DFT results

Compound	System	Theory	Remark	Transition-state energy relative to the gas-phase reactant [eV]
the reaction Ru(EtCp)(dmpd)* → Ru(EtCp)* + dmpd* on Ru(0001) precovered with 0.6 (EtCp) per nm²	1.59 nm² cell, dmpd: 2,4-dimethylpentadienyl	r2SCAN+rVV10//rev-vdW-DF2	the same calculation in rev-vdW-DF2 missed its lab check on clean surfaces' barriers; any barrier to entering the layer is left out; only an estimate, as no saddle converged	-0.75
splitting of SiI3CH3* into co-products CH3* and SiI3* on the (110) face of molybdenum	-	rev-vdW-DF2	this method missed its lab check; it probably has a faster way to split; only an estimate, as no saddle converged; a reactant or product has no intact minimum	-1.11
elementary step WOBr4* + * → WBr4* + O* on W(110)	-	optB88-vdW//rev-vdW-DF2	the same calculation in rev-vdW-DF2 missed its lab check; only an estimate, as no saddle converged; a reactant or product has no intact minimum	-4.91
the reaction CH3CH2CH3* → CH3CH2CH2* + H* on Si-terminated NiSi2(111)	-	RPBE//rev-vdW-DF2	-	1.90
surface dissociation step AlHCl2* + * → AlHCl* + Cl* on Al/Ir-terminated IrAl(110)	-	RPBE//rev-vdW-DF2	-	-1.90
reaction Cu(acac)2* → Cu(acac)* + acac* on Al-terminated θ-CuAl2(001) precovered with 15.9 Al per nm²	1.83 nm² cell, acac: acetylacetonate	RPBE//rev-vdW-DF2	the saddle is mainly another motion than the bond's breaking	-2.55
SiCl3N(C(CH3)(NCH3))(CH3)_ad → SiCl2N(C(CH3)(NCH3))(CH3)_ad + Cl_ad on CoSi2(111) (Si termination)	-	RPBE//rev-vdW-DF2	the saddle is mainly another motion than the bond's breaking	2.04
surface dissociation step SiCl3F* + * → SiCl3* + F* on Ni/Si-terminated NiSi(111)	-	RPBE//rev-vdW-DF2	the path may rise further; only an estimate, as no saddle converged	1.57